Calculated properties

Within PW91, the (11$\bar{2}$0) rhombohedral antimony surface (slab thickness = 19.5 Å) (remark: doubtful) is found to have a density of states within about 0.2 eV of the Fermi level of 0.200 states/eV per atom.
the (1 0 0) orthorhombic GeNiSiTi surface (space group Pmn2$_{1}$) (slab thickness = 7.7 Å) was studied in DFT (PBEsol), where its density of states within about 0.2 eV of the Fermi level equals 0.537 states/eV per atom.
the (1 1 0) cubic cadmium telluride surface (space group F$\bar{4}$3m) (slab thickness = 9.1 Å) was studied in r2SCAN meta-GGA, where its surface energy equals 0.26 J/m².
anti-CdCl2-type cesium oxide was studied in HSE06 hybrid DFT, where its theoretical band gap equals 1.93 eV. Measurements on it find a band gap of 2.0 eV (n-type).
monoclinic ordered GeS$_{0.25}$Se$_{0.75}$ (space group Pm) was studied in r2SCAN+rVV10, where its hole mass (harmonic mean over directions) equals 1.156 m_e.
A two-dimensional crystal of orthorhombic ordered InBr$_{0.5}$I$_{0.5}$ (space group Amm2) (2 monolayers) was studied in HSE06@PBE, where its theoretical band gap equals 1.94 eV.
Within PET-MAD-S 1.6+D3(BJ) (machine-learned potential), BiSbSe3 (space group R3m) is found to have a volume of 27.9 Å³ per atom.
Within DFT-LDA, trigonal MoS$_{2}$Se$_{2}$Ti (space group P3m1) is found to have a density of states within about 0.4 eV of the Fermi level of 0.301 states/eV per atom.
Within r2SCAN+D4, a neutral La vacancy in LaIn2N3 (space group P-3m1) (24-atom cell) is found to have a largest spin moment on one atom of 0.360 μB.
A two-dimensional crystal of tetragonal CTe$_{2}$Ti$_{2}$ (space group I4/mmm) (1 layer thick) was studied in DFT-LDA, where its density of states within about 0.2 eV of the Fermi level equals 1.121 states/eV per atom.
Within r2SCAN meta-GGA, monoclinic ordered Sn$_{0.375}$Ge$_{0.625}$ (space group Pm) is found to have a lattice constant a of 6.018 Å, a lattice constant b of 4.256 Å, a lattice constant c of 17.05 Å and a β of the conventional cell of 90.05 °.
Within DFT (PBEsol), orthorhombic ordered LiCl$_{0.8}$Br$_{0.2}$ (space group Immm) is found to have a lattice constant a of 3.638 Å, a lattice constant b of 5.156 Å and a lattice constant c of 18.20 Å.
the (0001) alpha-bismuth surface (slab thickness = 7.7 Å) was studied in DFT (PBE), where its work function equals 3.93 eV. Experimentally, Bi (rhombohedral, R-3m) has a work function of 4.34 eV.
A neutral interstitial O atom in hexagonal MoNbS$_{4}$ (space group P$\bar{6}$m2) (24 atoms/cell) was studied in GFN1-xTB (tight binding), where its density of states within about 0.4 eV of the Fermi level equals 0.339 states/eV per atom.
Fe2C (space group Pnnm) was studied in CHGNet 0.3.0 (machine-learned potential), where its volume equals 9.6 Å³ per atom.
Within DFT (PBEsol), Ni3Cu3Sn2 (space group P-6m2) is found to have a density of states within about 0.4 eV of the Fermi level of 0.517 states/eV per atom.
the (11$\bar{2}$0) rhombohedral ordered Sn$_{0.5}$Ge$_{0.5}$Se surface (space group R3m) (slab thickness = 8.2 Å) was studied in DFT (PBE), where its electron affinity equals 3.94 eV.
the (0 1 0) monoclinic Al$_{6}$As$_{5}$P surface (space group Cm) (slab thickness = 18.1 Å) was studied in PBE+D3, where its electron affinity equals 4.37 eV.
Within DFT (PBE), a neutral Hf vacancy (site 2 of 3) in rhombohedral CHf$_{3}$N$_{3}$Zr (space group R3m) (32 atoms/cell) is found to have a density of states within about 0.4 eV of the Fermi level of 0.227 states/eV per atom.
the (1 0 0) orthorhombic CoCuNi surface (space group Imm2) (slab thickness = 3.7 Å) was studied in DFT (PBEsol), where its mean distance to the nearest neighbour equals 2.324 Å, its distance between the film's outermost nuclei equals 2.451 Å and its shortest distance between two atoms equals 2.123 Å.
Se substituting for P (site 3 of 5) in In5GaP5Sb (space group P3m1) (20% Se) was studied in rSCAN (remark: doubtful), where its net spin moment of the cell equals 0.105 μB and its largest spin moment on one atom equals 0.029 μB.
the (0 1 0) orthorhombic CoGeNiSi surface (space group Pmc2$_{1}$) (slab thickness = 17.7 Å) was studied in AM05, where its density of states within about 0.2 eV of the Fermi level equals 0.386 states/eV per atom.
Within PET-OMAD-S (machine-learned potential), a two-dimensional crystal of PtSSe$_{3}$Sn is found to have an energy of mixing from SnPtS4 and SnPtSe4 as such sheets of 8.905 meV/atom.
Within DFT (PBE), Ga substituting for Si (site 2 of 6) in Si6C5Ge (space group Cm) (8.33% Ga) is found to have a density of states within about 0.4 eV of the Fermi level of 0.057 states/eV per atom.